## Sc5Si3/InGaAs2(110) stack
DFT (r2SCAN) results
interfacial energy per unit area (γ_int): -0.52 J/m²

## Ba on CdS(000-1)
DFT (r2SCAN) results
interfacial energy per unit area (γ_int): -4.83 J/m²

## Ta5Si3/AlN(000-1) stack
DFT (r2SCAN) results
interfacial energy per unit area (γ_int): 2.82 J/m²

## Al on InGaAs2(110)
DFT (r2SCAN) results
interfacial energy per unit area (γ_int): 0.42 J/m²

## Zr3Si2 on diamond(001)
DFT (r2SCAN) results
interfacial energy per unit area (γ_int): 3.32 J/m²

## YC2/AlGaAs2(110) stack
DFT (r2SCAN) results
interfacial energy per unit area (γ_int): -0.25 J/m²

## GdSi/AlSb(001) stack
DFT (r2SCAN) results
interfacial energy per unit area (γ_int): 0.26 J/m²

## NiSi on InGaP2(001)
DFT (r2SCAN) results
interfacial energy per unit area (γ_int): 1.10 J/m²

## Ni2In3 on 3C-SiC(001)
DFT (r2SCAN) results
interfacial energy per unit area (γ_int): 1.85 J/m²

## YRh on 6H-SiC(0001)
DFT (r2SCAN) results
interfacial energy per unit area (γ_int): 1.25 J/m²

## ZrIr2/AlGaN2(0001) stack
DFT (r2SCAN) results
interfacial energy per unit area (γ_int): 1.34 J/m²

## CoSi2 on InAlP2(001)
DFT (r2SCAN) results
interfacial energy per unit area (γ_int): 1.36 J/m²